DFT results

HSE run on trigonal PtAgCu [P3m1] finished: calculated band gap = 0.00 eV